Crystal, Symmetry, System, Theory, Result
Al2B3N5, "I-4m2, #119", at 4 GPa, r2SCAN, ε(0) 9.0
Y3IrCu2Al3, P-62m, -, PBEsol, cell volume per atom 18.8 Å^3/atom